Computed values

the aqueous cleavage of the Si-Si bond of SiF-Si at a corner of a ten-atom cage cut from silicon and capped with H, as on a (111) face (a cluster model of silicon) by water (microsolvated by 3 additional waters, in pure water, associative channel) was studied in r2SCAN-D4/SMD//B3LYP-D4 (remark: this method missed its lab check), where its ΔG of the reactant complex vs. separated reactants (25 °C) equals 22.4 kJ/mol, its activation free energy from the separated reactants to the first transition state (Si–O bond formation) at 25 °C equals 75.9 kJ/mol, its Gibbs free energy of the intermediate (adduct) relative to the separated reactants at 25 °C equals 64.7 kJ/mol, its ΔG(25 °C) for separated reactants → TS2 (2 H transfers accompanying Si–Si cleavage) equals 101.9 kJ/mol and its Gibbs free energy change from the separated reactants to the product complex at 25 °C equals -50.8 kJ/mol.

Within r2SCAN+rVV10//rev-vdW-DF2, the reaction AlH2(N(CH3)3)* → AlH(N(CH3)3)* + H* on Al/Co-terminated CoAl(110) (remark: the same calculation in rev-vdW-DF2 missed its lab check; the slab's lower magnetic state isn't used) is found to have an activation energy (E<sub>a</sub>) relative to the adsorbed reactant state of 0.01 eV.